{"compound": "InK3P2", "space_group": "Ibam", "method": "r2SCAN", "cell volume per atom [Å³/atom]": 31.5}
{"compound": "Ga3O9ScY2 (10-10) surface", "space_group": "P63cm", "method": "r2SCAN", "surface energy γ [J m⁻²]": 1.17}
{"compound": "Fe3HfO8", "space_group": "Immm", "method": "r2SCAN", "elastic shear modulus [GPa]": 72, "Young's modulus [GPa]": 188}
{"compound": "AgCl32Li23Mn4", "space_group": "C2/m", "method": "r2SCAN+U", "bulk modulus B0 [GPa]": 31}